Tersoff (force field) predicts that Ge has an energy relative to the P43212 structure of -484.7 meV/atom. PET-OMAD-S (machine-learned potential) predicts that tetragonal In₄AlPAs₄ in I4mm, No. 107 has a formation energy of -0.07 eV per atom. GGA-PBEsol predicts that rhombohedral Co₃PtNi₃ in R3m, No. 160 (+2% [0001] uniaxial strain) has a lattice constant a of 2.531 Å, a lattice constant c of 43.30 Å, a density of 11.37 g/cm³, a mean distance to the nearest neighbour of 2.475 Å, a shortest distance from Ni to its first shell of neighbours of 2.457 Å and a longest distance from Ni to its first shell of neighbours of 2.680 Å. GFN1-xTB (tight binding) gives wurtzite GaN in P63mc (+3% biaxial strain in the (11-20) plane) an energy relative to the unstrained cell of 13.85 meV/atom and a mean in-plane stress, positive in tension of 5.478 GPa. PET-OMAD-S (machine-learned potential) predicts that β′-AgZn in Pm-3m (+1% uniaxial strain along [111]) has an energy relative to the unstrained cell of 0.700 meV/atom and a uniaxial stress, positive in tension of 1.464 GPa. PET-OMat-S+D3(BJ) (machine-learned potential) gives trigonal In₄SeS₃ in P3m1, No. 156 a bulk modulus of 30 GPa. r²SCAN predicts that orthorhombic NbWMo₂Se₈ in Pmm2, No. 25 ((010) in-plane biaxial strain of +3%, no out-of-plane cell relaxation) has a computed band gap of 0.00 eV. GGA-PBE gives orthorhombic K₂ZnO₂ in Immm, No. 71 (remark: without LO-TO splitting) a highest zone-center phonon of 481 cm⁻¹.